Calculated properties

| formula | symmetry | system | functional | remark | result |
|---|---|---|---|---|---|
| hafnon (hafnium orthosilicate) | - | ruthenium diffusing interstitially, path: the lowest for long-range travel along one line, charge +1 | r2SCAN | a change of spin could lower the barrier; the supercell may bias an open shell's anisotropy; not checked against measurements | migration barrier at a hydrostatic volume change of -1.5% 1.400 eV; migration barrier at a hydrostatic volume change of +1.5% 1.306 eV; migration barrier at -2% biaxial strain in the (001) plane 1.530 eV; migration barrier at +2% biaxial strain in the (001) plane 1.129 eV; migration barrier at -1% strain under uniaxial stress along [100] in the most favourable orientation 1.430 eV; migration barrier at +1% strain under uniaxial stress along [100] in the most favourable orientation 1.335 eV |
| gallium(III) phosphide | - | beryllium diffusing interstitially, path: the lowest for long-range travel, charge +2 | r2SCAN | not checked against measurements | migration barrier at a hydrostatic volume change of -1.5% 0.964 eV; migration barrier at a hydrostatic volume change of +1.5% 0.980 eV; migration barrier at -2% biaxial strain in the (001) plane in the most favourable orientation 0.938 eV; migration barrier at -1% strain under uniaxial stress along [110] in the most favourable orientation 0.951 eV; migration barrier at +1% strain under uniaxial stress along [110] in the most favourable orientation 0.953 eV |
| Nb | Im-3m | He migration by the interstitial mechanism, path: the lowest for long-range travel | PBEsol | this method makes the host too soft in shear; an unconfirmed saddle; this method missed its lab check | migration barrier at a hydrostatic volume change of -1.5% 0.102 eV; migration barrier at a hydrostatic volume change of +1.5% 0.090 eV; migration barrier at -2% biaxial strain in the (110) plane in the most favourable orientation 0.096 eV; migration barrier at +2% biaxial strain in the (110) plane in the most favourable orientation 0.113 eV; migration barrier at -1% strain under uniaxial stress along [100] in the most favourable orientation 0.102 eV; migration barrier at +1% strain under uniaxial stress along [100] in the most favourable orientation 0.105 eV |
| anatase titania | I41/amd, tetragonal | gold diffusing interstitially, path: the lowest for long-range travel, charge +3 | r2SCAN | not checked against measurements | migration barrier at a hydrostatic volume change of -1.5% 1.834 eV; migration barrier at a hydrostatic volume change of +1.5% 1.719 eV; migration barrier at -2% biaxial strain in the (001) plane 1.692 eV; migration barrier at +2% biaxial strain in the (001) plane 1.784 eV; migration barrier at -1% strain under uniaxial stress along [100] in the most favourable orientation 1.676 eV; migration barrier at +1% strain under uniaxial stress along [100] in the most favourable orientation 1.699 eV |
| theta-tantalum mononitride | P-6m2, hexagonal | vacancy-assisted diffusion of substitutional cobalt on tantalum sites, path: the lowest for long-range travel within one plane | PBEsol | a rival form or path lies close; a doubtful electronic state; not checked against measurements | migration barrier at a hydrostatic volume change of -1.5% 3.050 eV; migration barrier at a hydrostatic volume change of +1.5% 2.830 eV; migration barrier at -2% biaxial strain in the (001) plane 3.197 eV; migration barrier at +2% biaxial strain in the (001) plane 2.591 eV; migration barrier at -1% strain under uniaxial stress along [100] in the most favourable orientation 2.891 eV; migration barrier at +1% strain under uniaxial stress along [100] in the most favourable orientation 2.846 eV |
| cubic scandium(III) oxide | - | tin diffusing interstitially, path: the lowest for long-range travel, charge +4 | r2SCAN | a rival form or path lies close; not checked against measurements | migration barrier at a hydrostatic volume change of -1.5% 2.676 eV; migration barrier at a hydrostatic volume change of +1.5% 2.345 eV; migration barrier at -2% biaxial strain in the (001) plane in the most favourable orientation 2.631 eV; migration barrier at +2% biaxial strain in the (001) plane in the most favourable orientation 2.082 eV; migration barrier at -1% strain under uniaxial stress along [110] in the most favourable orientation 2.522 eV; migration barrier at +1% strain under uniaxial stress along [110] in the most favourable orientation 2.427 eV |
| rutile stannic oxide | - | silver diffusing interstitially, path: the lowest for long-range travel along one line, charge +2 | r2SCAN | the supercell may bias an open shell's anisotropy; not checked against measurements | migration barrier at a hydrostatic volume change of -1.5% 0.367 eV; migration barrier at a hydrostatic volume change of +1.5% 0.387 eV; migration barrier at -2% biaxial strain in the (001) plane 0.383 eV; migration barrier at +2% biaxial strain in the (001) plane 0.367 eV; migration barrier at -1% strain under uniaxial stress along [100] in the most favourable orientation 0.403 eV; migration barrier at +1% strain under uniaxial stress along [100] in the most favourable orientation 0.402 eV |
| α-quartz germanium oxide | P3121, trigonal | boron diffusing interstitially, path: the lowest for long-range travel along one line, charge +3 | r2SCAN | depends on the cell's size; a rival form or path lies close; not checked against measurements | migration barrier at a hydrostatic volume change of -1.5% 0.676 eV; migration barrier at a hydrostatic volume change of +1.5% 0.689 eV; migration barrier at -2% biaxial strain in the (001) plane 0.583 eV; migration barrier at +2% biaxial strain in the (001) plane 0.770 eV; migration barrier at -1% strain under uniaxial stress along [100] in the most favourable orientation 0.657 eV; migration barrier at +1% strain under uniaxial stress along [100] in the most favourable orientation 0.699 eV |
| CuAu-I ordered In0.5Ga0.5As | P-4m2, tetragonal | vanadium diffusing interstitially, an ordered alloy, path: the lowest for long-range travel within one plane, charge +2 | r2SCAN | an unconfirmed saddle; not checked against measurements | migration barrier at a hydrostatic volume change of -1.5% 1.115 eV; migration barrier at a hydrostatic volume change of +1.5% 0.961 eV; migration barrier at -2% biaxial strain in the (001) plane 1.110 eV; migration barrier at +2% biaxial strain in the (001) plane 0.950 eV; migration barrier at -1% strain under uniaxial stress along [100] of the tetragonal cell in the most favourable orientation 1.063 eV; migration barrier at +1% strain under uniaxial stress along [100] of the tetragonal cell in the most favourable orientation 1.026 eV |
| cubic boron nitride | - | gallium diffusing interstitially, path: the lowest for long-range travel, charge +1 | r2SCAN | a rival form or path lies close; not checked against measurements | migration barrier at a hydrostatic volume change of -1.5% 5.425 eV; migration barrier at a hydrostatic volume change of +1.5% 5.410 eV; migration barrier at -2% biaxial strain in the (001) plane in the most favourable orientation 5.731 eV; migration barrier at +2% biaxial strain in the (001) plane in the most favourable orientation 5.563 eV; migration barrier at -1% strain under uniaxial stress along [110] in the most favourable orientation 5.310 eV; migration barrier at +1% strain under uniaxial stress along [110] in the most favourable orientation 5.241 eV |